Relaxed structures from a DFT study of Zn(C2H5)2 adsorbed on Ir(111) precovered with 1.9 hfac per nm²

They can include metastable forms and reference structures, such as a clean host or a free molecule. Learned potentials proposed many of the starting structures, and made any amorphous part.

A slab (C19F18H13Ir150O6Zn), relaxed in rev-vdW-DF2 with the first 100 atoms held:
207
Lattice="13.643 0 0 -6.8215 11.8152 0 0 0 32.5" pbc="T T F"
Ir 1.364 0.788 6
Ir 4.093 0.788 6
Ir 6.821 0.788 6
Ir 9.55 0.788 6
Ir 12.279 0.788 6
Ir 0 3.151 6
Ir 2.729 3.151 6
Ir 5.457 3.151 6
Ir 8.186 3.151 6
Ir 10.914 3.151 6
Ir -1.364 5.514 6
Ir 1.364 5.514 6
Ir 4.093 5.514 6
Ir 6.822 5.514 6
Ir 9.55 5.514 6
Ir -2.729 7.877 6
Ir 0 7.877 6
Ir 2.729 7.877 6
Ir 5.457 7.877 6
Ir 8.186 7.877 6
Ir -4.093 10.24 6
Ir -1.364 10.24 6
Ir 1.364 10.24 6
Ir 4.093 10.24 6
Ir 6.822 10.24 6
Ir 0 0 8.228
Ir 2.729 0 8.228
Ir 5.457 0 8.228
Ir 8.186 0 8.228
Ir 10.914 0 8.228
Ir -1.364 2.363 8.228
Ir 1.364 2.363 8.228
Ir 4.093 2.363 8.228
Ir 6.822 2.363 8.228
Ir 9.55 2.363 8.228
Ir -2.729 4.726 8.228
Ir 0 4.726 8.228
Ir 2.729 4.726 8.228
Ir 5.457 4.726 8.228
Ir 8.186 4.726 8.228
Ir -4.093 7.089 8.228
Ir -1.364 7.089 8.228
Ir 1.364 7.089 8.228
Ir 4.093 7.089 8.228
Ir 6.821 7.089 8.228
Ir -5.457 9.452 8.228
Ir -2.729 9.452 8.228
Ir 0 9.452 8.228
Ir 2.729 9.452 8.228
Ir 5.457 9.452 8.228
Ir 0 1.575 10.456
Ir 2.729 1.575 10.456
Ir 5.457 1.575 10.456
Ir 8.186 1.575 10.456
Ir 10.914 1.575 10.456
Ir -1.364 3.938 10.456
Ir 1.364 3.938 10.456
Ir 4.093 3.938 10.456
Ir 6.822 3.938 10.456
Ir 9.55 3.938 10.456
Ir -2.729 6.301 10.456
Ir 0 6.301 10.456
Ir 2.729 6.301 10.456
Ir 5.457 6.301 10.456
Ir 8.186 6.301 10.456
Ir -4.093 8.665 10.456
Ir -1.364 8.665 10.456
Ir 1.364 8.665 10.456
Ir 4.093 8.665 10.456
Ir 6.821 8.665 10.456
Ir -5.457 11.027 10.456
Ir -2.729 11.027 10.456
Ir 0 11.027 10.456
Ir 2.729 11.027 10.456
Ir 5.457 11.027 10.456
Ir 1.364 0.788 12.684
Ir 4.093 0.788 12.684
Ir 6.821 0.788 12.684
Ir 9.55 0.788 12.684
Ir 12.279 0.788 12.684
Ir 0 3.151 12.684
Ir 2.729 3.151 12.684
Ir 5.457 3.151 12.684
Ir 8.186 3.151 12.684
Ir 10.914 3.151 12.684
Ir -1.364 5.514 12.684
Ir 1.364 5.514 12.684
Ir 4.093 5.514 12.684
Ir 6.822 5.514 12.684
Ir 9.55 5.514 12.684
Ir -2.729 7.877 12.684
Ir 0 7.877 12.684
Ir 2.729 7.877 12.684
Ir 5.457 7.877 12.684
Ir 8.186 7.877 12.684
Ir -4.093 10.24 12.684
Ir -1.364 10.24 12.684
Ir 1.364 10.24 12.684
Ir 4.093 10.24 12.684
Ir 6.822 10.24 12.684
Ir 0.011 0.019 14.916
Ir 2.723 0.013 14.895
Ir -1.363 2.361 14.949
Ir 1.363 2.37 14.947
Ir 4.082 2.363 14.944
Ir 6.809 2.362 14.891
Ir 9.554 2.357 14.868
Ir -2.728 4.729 14.901
Ir -0.01 4.722 14.909
Ir 2.721 4.708 14.929
Ir 5.447 4.725 14.926
Ir 8.172 4.735 14.916
Ir -4.089 7.081 14.921
Ir -1.361 7.073 14.915
Ir 1.353 7.082 14.907
Ir 4.096 7.08 14.883
Ir 6.822 7.084 14.883
Ir -5.455 9.468 14.885
Ir -2.718 9.463 14.894
Ir 0.013 9.471 14.912
Ir 2.72 9.463 14.91
Ir 5.457 9.456 14.874
Ir -1.359 11.805 14.932
Ir 1.364 11.807 14.938
Ir 4.078 11.811 14.919
Ir 5.473 1.565 17.047
Ir 9.543 3.912 17.045
Ir 4.116 8.639 17.044
Ir -4.097 8.656 17.026
Ir 6.813 8.686 17.042
Ir -0.034 1.552 17.133
Ir 10.882 1.575 17.074
Ir 8.181 1.651 17.061
Ir 1.388 3.963 17.094
Ir -2.729 6.335 17.114
Ir 2.76 6.33 17.053
Ir 8.177 6.321 17.091
Ir -1.331 8.643 17.062
Ir 1.365 8.647 17.072
Ir -2.723 10.982 17.07
Ir 5.473 11.008 17.062
Ir 2.712 1.55 17.169
Ir -1.422 3.941 17.154
Ir 4.096 3.939 17.154
Ir 6.81 3.923 17.163
Ir 0.025 6.289 17.225
Ir 5.464 6.321 17.189
Ir -5.444 10.984 17.195
Ir 2.809 10.942 17.278
Ir -0.021 11.006 17.277
O 1.206 4.404 19.045
O 7.651 6.531 19.025
O -3.224 10.789 19.007
Zn 8.402 0.415 19.097
C 0.147 5.292 19.131
C 6.374 6.017 19.091
C -4.518 11.247 19.106
C 2.385 0.996 19.242
O 0.079 1.667 19.244
C -1.161 4.448 19.232
C 6.545 4.47 19.239
O -2.925 6.1 19.196
O 4.277 3.651 19.258
C 3.154 10.571 19.439
H 5.298 10.923 19.415
C -0.403 11.074 19.433
H 3.221 9.469 19.458
H -1.352 11.615 19.511
H -1.251 9.098 19.582
C -2.353 5.111 19.716
H 3.27 1.242 19.838
C 1.192 1.592 19.815
H -0.959 3.535 19.803
C 5.426 3.726 19.765
H 7.466 4.285 19.803
F -5.208 9.141 20.016
H 0.466 9.166 20.039
C 4.409 11.199 20.021
H 11.199 0.484 20.051
C -0.484 9.714 20.089
F 1.492 6.979 20.2
F 5.623 8.041 20.156
H 2.309 10.711 20.173
H 0.206 11.719 20.168
C 5.659 6.693 20.28
C -5.111 10.458 20.292
C 0.418 6.171 20.368
F 4.383 6.264 20.428
F 7.297 10.895 20.646
F -0.65 6.952 20.676
F 10.32 3.234 20.796
C 10.616 4.553 20.992
H 4.604 10.819 21.039
F 4.92 1.801 21.119
C 5.605 2.968 21.105
H -0.792 9.797 21.147
C 1.253 2.127 21.273
F 6.908 2.661 21.327
F 9.481 5.193 21.289
F 2.192 3.084 21.375
F 6.312 6.417 21.439
F -4.313 10.568 21.384
F 0.665 5.413 21.461
F 0.067 2.625 21.665
F -2.195 4.63 22.05
F 1.588 1.141 22.131
F 5.171 3.721 22.129

A slab (C19F18H13Ir150O6Zn), relaxed in rev-vdW-DF2 with the first 100 atoms held:
207
Lattice="13.643 0 0 -6.8215 11.8152 0 0 0 32.5" pbc="T T F"
Ir 1.364 0.788 6
Ir 4.093 0.788 6
Ir 6.821 0.788 6
Ir 9.55 0.788 6
Ir 12.279 0.788 6
Ir 0 3.151 6
Ir 2.729 3.151 6
Ir 5.457 3.151 6
Ir 8.186 3.151 6
Ir 10.914 3.151 6
Ir -1.364 5.514 6
Ir 1.364 5.514 6
Ir 4.093 5.514 6
Ir 6.822 5.514 6
Ir 9.55 5.514 6
Ir -2.729 7.877 6
Ir 0 7.877 6
Ir 2.729 7.877 6
Ir 5.457 7.877 6
Ir 8.186 7.877 6
Ir -4.093 10.24 6
Ir -1.364 10.24 6
Ir 1.364 10.24 6
Ir 4.093 10.24 6
Ir 6.822 10.24 6
Ir 0 0 8.228
Ir 2.729 0 8.228
Ir 5.457 0 8.228
Ir 8.186 0 8.228
Ir 10.914 0 8.228
Ir -1.364 2.363 8.228
Ir 1.364 2.363 8.228
Ir 4.093 2.363 8.228
Ir 6.822 2.363 8.228
Ir 9.55 2.363 8.228
Ir -2.729 4.726 8.228
Ir 0 4.726 8.228
Ir 2.729 4.726 8.228
Ir 5.457 4.726 8.228
Ir 8.186 4.726 8.228
Ir -4.093 7.089 8.228
Ir -1.364 7.089 8.228
Ir 1.364 7.089 8.228
Ir 4.093 7.089 8.228
Ir 6.821 7.089 8.228
Ir -5.457 9.452 8.228
Ir -2.729 9.452 8.228
Ir 0 9.452 8.228
Ir 2.729 9.452 8.228
Ir 5.457 9.452 8.228
Ir 0 1.575 10.456
Ir 2.729 1.575 10.456
Ir 5.457 1.575 10.456
Ir 8.186 1.575 10.456
Ir 10.914 1.575 10.456
Ir -1.364 3.938 10.456
Ir 1.364 3.938 10.456
Ir 4.093 3.938 10.456
Ir 6.822 3.938 10.456
Ir 9.55 3.938 10.456
Ir -2.729 6.301 10.456
Ir 0 6.301 10.456
Ir 2.729 6.301 10.456
Ir 5.457 6.301 10.456
Ir 8.186 6.301 10.456
Ir -4.093 8.665 10.456
Ir -1.364 8.665 10.456
Ir 1.364 8.665 10.456
Ir 4.093 8.665 10.456
Ir 6.821 8.665 10.456
Ir -5.457 11.027 10.456
Ir -2.729 11.027 10.456
Ir 0 11.027 10.456
Ir 2.729 11.027 10.456
Ir 5.457 11.027 10.456
Ir 1.364 0.788 12.684
Ir 4.093 0.788 12.684
Ir 6.821 0.788 12.684
Ir 9.55 0.788 12.684
Ir 12.279 0.788 12.684
Ir 0 3.151 12.684
Ir 2.729 3.151 12.684
Ir 5.457 3.151 12.684
Ir 8.186 3.151 12.684
Ir 10.914 3.151 12.684
Ir -1.364 5.514 12.684
Ir 1.364 5.514 12.684
Ir 4.093 5.514 12.684
Ir 6.822 5.514 12.684
Ir 9.55 5.514 12.684
Ir -2.729 7.877 12.684
Ir 0 7.877 12.684
Ir 2.729 7.877 12.684
Ir 5.457 7.877 12.684
Ir 8.186 7.877 12.684
Ir -4.093 10.24 12.684
Ir -1.364 10.24 12.684
Ir 1.364 10.24 12.684
Ir 4.093 10.24 12.684
Ir 6.822 10.24 12.684
Ir 0.017 0.015 14.923
Ir 2.726 0.017 14.898
Ir -1.358 2.358 14.948
Ir 1.365 2.368 14.944
Ir 4.089 2.372 14.949
Ir 6.812 2.377 14.904
Ir 9.555 2.358 14.87
Ir -2.725 4.726 14.902
Ir -0.01 4.721 14.909
Ir 2.722 4.707 14.929
Ir 5.454 4.72 14.905
Ir 8.167 4.729 14.925
Ir -4.084 7.079 14.908
Ir -1.358 7.072 14.915
Ir 1.35 7.082 14.9
Ir 4.085 7.088 14.877
Ir 6.819 7.082 14.853
Ir 5.484 9.447 14.908
Ir -5.46 9.466 14.9
Ir -2.719 9.463 14.891
Ir 0.016 9.472 14.908
Ir 2.724 9.469 14.907
Ir -1.357 11.809 14.93
Ir 1.365 11.811 14.938
Ir 4.085 11.808 14.919
Ir 9.534 3.91 17.049
Ir 2.741 6.335 17.045
Ir -4.073 8.66 17.018
Ir 4.094 8.655 17.041
Ir -0.028 1.549 17.14
Ir 5.475 1.564 17.051
Ir 10.892 1.576 17.075
Ir 8.192 1.651 17.059
Ir 4.109 3.931 17.138
Ir 1.387 3.961 17.09
Ir -2.727 6.332 17.113
Ir 5.407 6.321 17.099
Ir 8.188 6.315 17.059
Ir -1.332 8.641 17.059
Ir 1.371 8.645 17.07
Ir 6.819 8.624 17.108
Ir -2.716 10.986 17.065
Ir 5.484 11 17.064
Ir 2.72 1.557 17.168
Ir -1.424 3.939 17.153
Ir 0.023 6.288 17.227
Ir -5.431 10.993 17.208
Ir -0.017 10.999 17.259
Ir 2.806 10.964 17.273
Ir 6.817 3.942 17.38
O 7.374 7.211 18.814
O 1.208 4.397 19.04
C 6.224 6.397 19.023
O -3.198 10.818 19.006
Zn 8.342 0.395 19.091
C 0.151 5.284 19.133
C -4.489 11.281 19.117
C 2.417 1.03 19.246
O 4.451 3.908 19.155
C -1.158 4.444 19.23
O -2.932 6.088 19.202
O 0.105 1.676 19.254
C 6.678 4.985 19.261
C 5.769 3.873 19.381
C 3.166 10.648 19.442
C -0.375 10.965 19.421
H 5.317 10.976 19.387
H -1.155 8.961 19.511
H 3.213 9.548 19.493
H -1.349 11.45 19.513
C -2.347 5.106 19.722
H 3.305 1.29 19.837
C 1.223 1.622 19.817
H -0.957 3.529 19.797
H 7.608 4.906 19.836
H 0.566 9.068 19.947
H 11.229 0.569 19.976
C -0.398 9.586 20.028
C 4.432 11.283 19.988
F 5.259 8.323 20.091
F -5.1 9.188 20.098
F 1.486 6.976 20.199
C 5.449 6.983 20.214
H 2.344 10.821 20.2
H 0.198 11.607 20.18
C -5.056 10.513 20.328
F 5.434 1.732 20.419
C 0.427 6.153 20.376
F 4.244 6.412 20.384
C 6.095 2.908 20.524
F 7.424 2.616 20.634
F -0.65 6.913 20.707
F 7.336 10.915 20.668
F 10.384 3.224 20.844
C 10.644 4.552 21.01
H 4.636 10.941 21.018
H -0.695 9.621 21.091
C 1.298 2.179 21.266
F 9.488 5.17 21.297
F 2.277 3.095 21.352
F 6.157 6.795 21.361
F -4.261 10.69 21.415
F 0.702 5.394 21.459
F 0.129 2.728 21.644
F 5.72 3.47 21.694
F 1.585 1.196 22.145
F -2.171 4.678 22.064

A slab (C19F18H13Ir150O6Zn), relaxed in rev-vdW-DF2 with the first 100 atoms held:
207
Lattice="13.643 0 0 -6.8215 11.8152 0 0 0 32.5" pbc="T T F"
Ir 1.364 0.788 6
Ir 4.093 0.788 6
Ir 6.821 0.788 6
Ir 9.55 0.788 6
Ir 12.279 0.788 6
Ir 0 3.151 6
Ir 2.729 3.151 6
Ir 5.457 3.151 6
Ir 8.186 3.151 6
Ir 10.914 3.151 6
Ir -1.364 5.514 6
Ir 1.364 5.514 6
Ir 4.093 5.514 6
Ir 6.822 5.514 6
Ir 9.55 5.514 6
Ir -2.729 7.877 6
Ir 0 7.877 6
Ir 2.729 7.877 6
Ir 5.457 7.877 6
Ir 8.186 7.877 6
Ir -4.093 10.24 6
Ir -1.364 10.24 6
Ir 1.364 10.24 6
Ir 4.093 10.24 6
Ir 6.822 10.24 6
Ir 0 0 8.228
Ir 2.729 0 8.228
Ir 5.457 0 8.228
Ir 8.186 0 8.228
Ir 10.914 0 8.228
Ir -1.364 2.363 8.228
Ir 1.364 2.363 8.228
Ir 4.093 2.363 8.228
Ir 6.822 2.363 8.228
Ir 9.55 2.363 8.228
Ir -2.729 4.726 8.228
Ir 0 4.726 8.228
Ir 2.729 4.726 8.228
Ir 5.457 4.726 8.228
Ir 8.186 4.726 8.228
Ir -4.093 7.089 8.228
Ir -1.364 7.089 8.228
Ir 1.364 7.089 8.228
Ir 4.093 7.089 8.228
Ir 6.821 7.089 8.228
Ir -5.457 9.452 8.228
Ir -2.729 9.452 8.228
Ir 0 9.452 8.228
Ir 2.729 9.452 8.228
Ir 5.457 9.452 8.228
Ir 0 1.575 10.456
Ir 2.729 1.575 10.456
Ir 5.457 1.575 10.456
Ir 8.186 1.575 10.456
Ir 10.914 1.575 10.456
Ir -1.364 3.938 10.456
Ir 1.364 3.938 10.456
Ir 4.093 3.938 10.456
Ir 6.822 3.938 10.456
Ir 9.55 3.938 10.456
Ir -2.729 6.301 10.456
Ir 0 6.301 10.456
Ir 2.729 6.301 10.456
Ir 5.457 6.301 10.456
Ir 8.186 6.301 10.456
Ir -4.093 8.665 10.456
Ir -1.364 8.665 10.456
Ir 1.364 8.665 10.456
Ir 4.093 8.665 10.456
Ir 6.821 8.665 10.456
Ir -5.457 11.027 10.456
Ir -2.729 11.027 10.456
Ir 0 11.027 10.456
Ir 2.729 11.027 10.456
Ir 5.457 11.027 10.456
Ir 1.364 0.788 12.684
Ir 4.093 0.788 12.684
Ir 6.821 0.788 12.684
Ir 9.55 0.788 12.684
Ir 12.279 0.788 12.684
Ir 0 3.151 12.684
Ir 2.729 3.151 12.684
Ir 5.457 3.151 12.684
Ir 8.186 3.151 12.684
Ir 10.914 3.151 12.684
Ir -1.364 5.514 12.684
Ir 1.364 5.514 12.684
Ir 4.093 5.514 12.684
Ir 6.822 5.514 12.684
Ir 9.55 5.514 12.684
Ir -2.729 7.877 12.684
Ir 0 7.877 12.684
Ir 2.729 7.877 12.684
Ir 5.457 7.877 12.684
Ir 8.186 7.877 12.684
Ir -4.093 10.24 12.684
Ir -1.364 10.24 12.684
Ir 1.364 10.24 12.684
Ir 4.093 10.24 12.684
Ir 6.822 10.24 12.684
Ir 0.002 0 14.892
Ir 2.724 0.005 14.883
Ir 5.461 0.007 14.902
Ir 8.17 0.009 14.916
Ir 10.914 0 14.889
Ir -1.363 2.362 14.89
Ir 1.369 2.379 14.901
Ir 4.101 2.38 14.934
Ir 6.813 2.363 14.913
Ir 9.534 2.357 14.902
Ir 0.017 4.734 14.915
Ir 2.732 4.734 14.914
Ir 8.168 4.725 14.932
Ir 10.913 4.718 14.883
Ir -1.351 7.081 14.905
Ir 1.368 7.082 14.901
Ir 4.104 7.072 14.932
Ir 6.825 7.081 14.913
Ir 9.543 7.089 14.901
Ir -2.743 9.443 14.906
Ir 5.47 9.441 14.9
Ir 8.187 9.433 14.917
Ir 0.001 9.468 14.907
Ir 2.737 9.455 14.884
Ir 5.458 4.725 14.985
Ir -2.718 6.278 17.046
Ir -1.366 8.663 17.046
Ir 1.379 8.689 17.046
Ir -2.757 11.029 17.049
Ir 2.699 1.527 17.061
Ir -0.012 1.569 17.083
Ir 10.926 1.568 17.077
Ir -1.355 3.915 17.071
Ir 4.082 3.887 17.119
Ir 9.605 3.94 17.062
Ir 6.87 3.958 17.119
Ir -0.038 6.298 17.123
Ir 5.417 6.333 17.119
Ir -4.079 8.699 17.13
Ir 4.067 8.717 17.064
Ir -5.482 11.032 17.075
Ir 0.015 10.999 17.131
Ir 2.742 11.049 17.071
Ir 5.456 11.041 17.077
Ir 5.44 1.534 17.154
Ir 8.195 1.594 17.19
Ir 1.376 3.921 17.19
Ir 2.7 6.339 17.152
Ir 8.229 6.308 17.154
Ir 6.8 8.664 17.184
C 7.443 2.194 19.113
O 7.256 3.563 19.055
O 3.558 3.766 19.057
C 2.274 4.28 19.113
O 5.568 6.873 19.056
C 6.668 7.715 19.107
C 6.031 1.554 19.235
C 2.418 5.823 19.235
O 0.122 6.585 19.208
C 7.921 6.804 19.232
O -3.904 8.398 19.212
O -0.32 10.997 19.212
C 5.932 0.189 19.708
C 1.281 6.59 19.698
C 9.159 7.393 19.699
H 5.367 2.237 19.788
H 7.657 5.89 19.784
H 3.337 6.065 19.788
F 9.582 2.546 20.144
F 1.531 2.253 20.163
F 5.286 9.345 20.202
C 8.404 1.901 20.285
C 1.553 3.596 20.292
C 6.457 8.682 20.285
F 8.668 0.578 20.414
F 0.275 4.022 20.433
F 7.447 9.594 20.403
F 2.575 8.29 20.732
F 3.843 0.492 20.796
F 9.896 5.417 20.799
C -3.782 6.762 20.926
C 1.472 7.524 20.915
C -1.772 11.716 20.947
H 5.108 5.161 21.1
F -2.53 7.212 21.066
F 0.421 8.324 21.106
F -1.96 10.403 21.128
F 7.859 2.317 21.458
F 2.197 3.875 21.459
F 6.431 7.977 21.461
H 5.589 3.691 21.961
C 5.558 4.793 22.035
F 1.666 6.788 22.04
F 5.631 0.412 22.056
H 6.602 5.14 22.056
F 9.168 7.057 22.052
H 3.901 9.473 22.807
H 3.767 4.809 23.285
C 4.786 5.228 23.28
Zn 4.537 7.164 23.497
H 6.322 9.76 23.571
C 4.246 9.086 23.78
H 5.285 4.879 24.199
C 5.479 9.841 24.273
H 5.263 10.917 24.392
H 3.406 9.178 24.487
H 5.827 9.475 25.25

A slab (C19F18H13Ir150O6Zn), relaxed in rev-vdW-DF2 with the first 100 atoms held:
207
Lattice="13.643 0 0 -6.8215 11.8152 0 0 0 35" pbc="T T F"
Ir 1.364 0.788 6
Ir 4.093 0.788 6
Ir 6.821 0.788 6
Ir 9.55 0.788 6
Ir 12.279 0.788 6
Ir 0 3.151 6
Ir 2.729 3.151 6
Ir 5.457 3.151 6
Ir 8.186 3.151 6
Ir 10.914 3.151 6
Ir -1.364 5.514 6
Ir 1.364 5.514 6
Ir 4.093 5.514 6
Ir 6.822 5.514 6
Ir 9.55 5.514 6
Ir -2.729 7.877 6
Ir 0 7.877 6
Ir 2.729 7.877 6
Ir 5.457 7.877 6
Ir 8.186 7.877 6
Ir -4.093 10.24 6
Ir -1.364 10.24 6
Ir 1.364 10.24 6
Ir 4.093 10.24 6
Ir 6.822 10.24 6
Ir 0 0 8.228
Ir 2.729 0 8.228
Ir 5.457 0 8.228
Ir 8.186 0 8.228
Ir 10.914 0 8.228
Ir -1.364 2.363 8.228
Ir 1.364 2.363 8.228
Ir 4.093 2.363 8.228
Ir 6.822 2.363 8.228
Ir 9.55 2.363 8.228
Ir -2.729 4.726 8.228
Ir 0 4.726 8.228
Ir 2.729 4.726 8.228
Ir 5.457 4.726 8.228
Ir 8.186 4.726 8.228
Ir -4.093 7.089 8.228
Ir -1.364 7.089 8.228
Ir 1.364 7.089 8.228
Ir 4.093 7.089 8.228
Ir 6.821 7.089 8.228
Ir -5.457 9.452 8.228
Ir -2.729 9.452 8.228
Ir 0 9.452 8.228
Ir 2.729 9.452 8.228
Ir 5.457 9.452 8.228
Ir 0 1.575 10.456
Ir 2.729 1.575 10.456
Ir 5.457 1.575 10.456
Ir 8.186 1.575 10.456
Ir 10.914 1.575 10.456
Ir -1.364 3.938 10.456
Ir 1.364 3.938 10.456
Ir 4.093 3.938 10.456
Ir 6.822 3.938 10.456
Ir 9.55 3.938 10.456
Ir -2.729 6.301 10.456
Ir 0 6.301 10.456
Ir 2.729 6.301 10.456
Ir 5.457 6.301 10.456
Ir 8.186 6.301 10.456
Ir -4.093 8.665 10.456
Ir -1.364 8.665 10.456
Ir 1.364 8.665 10.456
Ir 4.093 8.665 10.456
Ir 6.821 8.665 10.456
Ir -5.457 11.027 10.456
Ir -2.729 11.027 10.456
Ir 0 11.027 10.456
Ir 2.729 11.027 10.456
Ir 5.457 11.027 10.456
Ir 1.364 0.788 12.684
Ir 4.093 0.788 12.684
Ir 6.821 0.788 12.684
Ir 9.55 0.788 12.684
Ir 12.279 0.788 12.684
Ir 0 3.151 12.684
Ir 2.729 3.151 12.684
Ir 5.457 3.151 12.684
Ir 8.186 3.151 12.684
Ir 10.914 3.151 12.684
Ir -1.364 5.514 12.684
Ir 1.364 5.514 12.684
Ir 4.093 5.514 12.684
Ir 6.822 5.514 12.684
Ir 9.55 5.514 12.684
Ir -2.729 7.877 12.684
Ir 0 7.877 12.684
Ir 2.729 7.877 12.684
Ir 5.457 7.877 12.684
Ir 8.186 7.877 12.684
Ir -4.093 10.24 12.684
Ir -1.364 10.24 12.684
Ir 1.364 10.24 12.684
Ir 4.093 10.24 12.684
Ir 6.822 10.24 12.684
Ir 0.002 0 14.892
Ir 2.724 0.004 14.884
Ir 5.46 0.007 14.901
Ir 8.17 0.01 14.917
Ir 10.914 -0.001 14.89
Ir -1.364 2.362 14.891
Ir 1.369 2.379 14.901
Ir 4.101 2.379 14.933
Ir 6.814 2.364 14.912
Ir 9.534 2.357 14.902
Ir 0.018 4.734 14.916
Ir 2.732 4.733 14.914
Ir 8.168 4.725 14.932
Ir 10.914 4.719 14.884
Ir -1.351 7.082 14.905
Ir 1.369 7.083 14.901
Ir 4.103 7.073 14.932
Ir 6.824 7.082 14.913
Ir 9.543 7.088 14.9
Ir -2.742 9.443 14.906
Ir 5.47 9.441 14.901
Ir 8.186 9.432 14.919
Ir 0.001 9.468 14.907
Ir 2.737 9.455 14.884
Ir 5.457 4.725 14.982
Ir -2.718 6.278 17.045
Ir -1.365 8.663 17.046
Ir 1.379 8.689 17.046
Ir -2.756 11.029 17.048
Ir 2.698 1.527 17.06
Ir -0.012 1.569 17.083
Ir 10.925 1.568 17.078
Ir -1.355 3.915 17.073
Ir 4.081 3.886 17.116
Ir 9.605 3.941 17.061
Ir 6.869 3.959 17.114
Ir -0.036 6.298 17.124
Ir 5.418 6.332 17.115
Ir -4.08 8.697 17.129
Ir 4.066 8.717 17.063
Ir -5.483 11.031 17.077
Ir 0.015 11 17.13
Ir 2.742 11.05 17.073
Ir 5.456 11.041 17.077
Ir 5.439 1.533 17.15
Ir 8.195 1.597 17.199
Ir 1.377 3.92 17.193
Ir 2.701 6.338 17.152
Ir 8.229 6.31 17.156
Ir 6.798 8.662 17.192
C 7.429 2.207 19.117
O 7.23 3.574 19.051
O 3.565 3.768 19.053
C 2.281 4.28 19.116
O 5.574 6.843 19.051
C 6.657 7.7 19.115
C 6.02 1.554 19.231
C 2.423 5.823 19.236
O 0.127 6.582 19.208
C 7.929 6.806 19.235
O -3.902 8.409 19.212
O -0.318 10.999 19.211
C 5.942 0.189 19.715
C 1.282 6.581 19.707
C 9.146 7.426 19.722
H 5.351 2.23 19.785
H 7.676 5.892 19.793
H 3.343 6.064 19.789
F 5.278 9.37 20.15
F 1.548 2.251 20.167
F 9.556 2.58 20.164
C 8.375 1.939 20.305
C 1.569 3.594 20.301
C 6.416 8.658 20.3
F 0.29 4.017 20.448
F 8.635 0.619 20.468
F 7.436 9.536 20.466
F 3.812 0.355 20.734
F 10.121 5.525 20.739
F 2.61 8.177 20.869
C -3.82 6.827 20.979
C 1.453 7.484 20.953
C -1.753 11.717 20.96
F 0.442 8.354 21.076
F -1.814 10.41 21.236
F -2.691 7.471 21.296
F 7.815 2.384 21.46
F 2.219 3.871 21.462
F 6.299 7.956 21.456
F 5.56 0.551 22.038
F 8.984 6.874 22.036
F 1.501 6.719 22.068
H 9.592 4.187 23.321
H 8.082 4.518 24.179
C 9.104 4.122 24.305
H 9.005 3.053 24.548
H -0.037 2.892 24.766
H 9.936 5.964 25.137
C 9.873 4.892 25.386
H 0.575 4.37 25.513
Zn -1.936 4.245 25.607
C -0.118 3.526 25.665
H 9.365 4.821 26.362
H 1.251 2.281 26.83
C 0.249 2.733 26.923
H -0.455 1.91 27.117
H 0.264 3.369 27.82
